First-principles data

BaSrMnSe3 (space group Pnma); r2SCAN+rVV10; formation energy -1.91 eV per atom
BaIn2Se4 (space group Fddd); r2SCAN+rVV10; formation energy -1.25 eV per atom
InF4 (space group C2/m); r2SCAN+rVV10; formation energy -2.18 eV per atom
Cr2Rh3Cu (space group P4/mmm); r²SCAN; formation energy -0.09 eV per atom
Tl2ScP2S7 (space group C2); r2SCAN+rVV10; formation energy -0.82 eV per atom
Cs2Cu2Sb2Se5 (space group P-1); r2SCAN+rVV10; formation energy -0.66 eV per atom
K3CeDy3Se8 (space group R-3m); r2SCAN+rVV10; formation energy -2.00 eV per atom
LiGdPdSn (space group F-43m); r²SCAN; formation energy -0.81 eV per atom